At the PBE level, InGa3N4 [P-4m2] (remark: doubtful: it includes the strain energy of another functional's geometry) shows a ΔH_f of -0.28 eV atom⁻¹.
According to PBEsol, CeNi2Ge2 [I4/mmm] (remark: doubtful) has a DOS near E_F (about ±0.2 eV) of 1.484 states/eV per atom.